DFT results

When the aqueous Si etch reaction in which water assisted by the F⁻ ion splits the Si-Si bond of the model cluster Si(SiH₃)₂(OH)-SiH₃ (reactants plus 3 explicit H2O, etchant conc. 1 M, direct non-adduct route) is calculated with ωB97M-V/SMD//B3LYP-D4 (remark: this method missed its lab check), the Gibbs energy barrier at 25 °C (largest rise from the reactants or any minimum reached first) is 82.9 kJ/mol, the log10 of the Eyring rate per bond in s⁻¹ (25 °C, 1 mol/L of etchant) is -1.7 and the log10 of the second-order Eyring rate constant per bond in L mol⁻¹ s⁻¹ (25 °C, dilute limit) is -1.7.
We ran DLPNO-CCSD(T)/CBS//B3LYP-D4 plus ωB97M-V/SMD solvation on the aqueous cleavage of the Si-Si bond of Si(OH)2F-SiH3 (a cluster model of silicon) by water (3 further explicit waters, in pure water, associative path) (remark: this method missed its lab check) and found that its Gibbs energy barrier at 25 °C (largest rise from the reactants or any minimum reached first) is 98.3 kJ/mol and its log10 of the Eyring rate per bond in s⁻¹ (25 °C, in pure water) is -4.4.
When the aqueous cleavage of the Si-C bond of Si(OH)3-CH2OH (a cluster model of a low-k film, as made or after a plasma) by HF (3 further explicit waters, etchant at 1 mol/L, associative path) is calculated with LC-ωPBE-D3(BJ)/SMD//B3LYP-D4 (remark: this method missed its lab check), the Gibbs energy barrier at 25 °C (largest rise from the reactants or any minimum reached first) is 153.7 kJ/mol and the log10 of the Eyring rate per bond in s⁻¹ (25 °C, 1 mol/L of etchant) is -14.1.
We ran LC-ωPBE-D3(BJ)/SMD//B3LYP-D4 on F⁻-mediated splitting of TaO(OH)₂-OTaO(OH)₂ (Ta₂O₅ model cluster) at its Ta–O bond under aqueous conditions (microsolvated by 3 additional H2O, etchant at 1 M, associative route (new group binds the metal first), not the lowest identified) (remark: this method missed its lab check; the metal has fewer neighbors than in many solids, so may react far more easily than its film; the metal may hold too few waters; ωB97M-V's barriers on metals are below measured ones; forms with a further bridge, which can be much lower, were left out) and found that its Gibbs energy barrier at 25 °C (largest rise from the reactants or any minimum reached first) is 54.8 kJ/mol.